DFT results

cubic GaAs, magnesium substitutional on gallium, defect charge of -1 / HSE06 / Mg self-force constant (same in all directions) 7.6 eV/Å²
bixbyite In₂O₃ in Ia3̄, No. 206, interstitial magnesium atom, defect charge of +2 / HSE06 / smallest eigenvalue of the on-site force-constant matrix of Mg 10.5 eV/Å² / intermediate principal on-site spring constant k_mid of magnesium 10.5 eV/Å² / Mg self-force constant along the stiffest principal axis 12.1 eV/Å²
zinc blende ZnSe in F4̄3m, No. 216, magnesium substitutional on zinc, neutral charge state / PBEsol / Mg self-force constant (same in all directions) 6.6 eV/Å²
zinc blende GeSi in F4̄3m, No. 216, magnesium substitutional on germanium, ordered supercell, q = 0, 2 unpaired spins / HSE06 (remark: rough, as its electronic state depends on the k-points) / smallest eigenvalue of the on-site force-constant matrix of Mg 5.2 eV/Å² / intermediate principal on-site spring constant k_mid of magnesium 5.2 eV/Å² / Mg self-force constant along the stiffest principal axis 8.5 eV/Å²
cubic InP in F4̄3m, No. 216, interstitial magnesium atom, defect charge of +2 / r2SCAN / Mg self-force constant (same in all directions) 6.3 eV/Å²
cubic C in Fd3̄m, No. 227, magnesium on a lattice site, net charge: +1, number of unpaired electrons: 3 / r2SCAN / smallest eigenvalue of the on-site force-constant matrix of Mg 24.0 eV/Å² / intermediate principal on-site spring constant k_mid of magnesium 24.0 eV/Å² / Mg self-force constant along the stiffest principal axis 24.1 eV/Å²
c-BP, interstitial magnesium atom, defect charge of +2 / PBEsol (remark: from a small supercell, whose images affect the defect strongly) / Mg self-force constant (same in all directions) 20.9 eV/Å²
wurtzite ZnO in P6₃mc, No. 186, magnesium substitutional on zinc, neutral charge state / PBEsol / smallest eigenvalue of the on-site force-constant matrix of Mg 12.2 eV/Å² / intermediate principal on-site spring constant k_mid of magnesium 13.2 eV/Å² / Mg self-force constant along the stiffest principal axis 13.2 eV/Å²
w-AlN, interstitial magnesium atom, defect charge of +2 / r2SCAN / smallest eigenvalue of the on-site force-constant matrix of Mg 16.5 eV/Å² / intermediate principal on-site spring constant k_mid of magnesium 22.8 eV/Å² / Mg self-force constant along the stiffest principal axis 22.8 eV/Å²
ZnInGaO4 in R3m, Mg on Zn's site, ordered model, neutral / r2SCAN / smallest eigenvalue of the on-site force-constant matrix of Mg 10.7 eV/Å² / intermediate principal on-site spring constant k_mid of magnesium 13.1 eV/Å² / Mg self-force constant along the stiffest principal axis 13.1 eV/Å²
monoclinic ZrO₂, magnesium substitutional on zirconium, defect charge of -2 / r2SCAN / smallest eigenvalue of the on-site force-constant matrix of Mg 6.1 eV/Å² / intermediate principal on-site spring constant k_mid of magnesium 7.2 eV/Å² / Mg self-force constant along the stiffest principal axis 8.9 eV/Å²
rutile SnO₂ in P4₂/mnm, No. 136, magnesium substitutional on tin, defect charge of -2 / r2SCAN / smallest eigenvalue of the on-site force-constant matrix of Mg 8.0 eV/Å² / intermediate principal on-site spring constant k_mid of magnesium 9.3 eV/Å² / Mg self-force constant along the stiffest principal axis 12.9 eV/Å²
4H-SiC in P6₃mc, No. 186, magnesium substitutional on carbon, 4H, Mg_C(k), q = 0, relaxed to an off-site Mg_i–V_C-like geometry / r2SCAN / smallest eigenvalue of the on-site force-constant matrix of Mg 15.4 eV/Å² / intermediate principal on-site spring constant k_mid of magnesium 22.2 eV/Å² / Mg self-force constant along the stiffest principal axis 22.2 eV/Å²
wurtzite BeO, magnesium substitutional on beryllium, defect charge of -2 / HSE06 / smallest eigenvalue of the on-site force-constant matrix of Mg 17.2 eV/Å² / intermediate principal on-site spring constant k_mid of magnesium 19.3 eV/Å² / Mg self-force constant along the stiffest principal axis 26.8 eV/Å²
cubic BAs in F-43m, interstitial Mg, charge +2 / HSE06 (remark: from a small supercell, whose images affect the defect strongly) / Mg self-force constant (same in all directions) 16.5 eV/Å²